monoclinic Ge3 Mn2 O8 in C2/m, no. 12 by r2SCAN+U => specific heat at constant volume at 298 K 0.518 J/g·K
tetragonal O9 P2 Si1 V1 in P4/ncc, no. 130 by r2SCAN+U => specific heat at constant volume at 298 K 0.697 J/g·K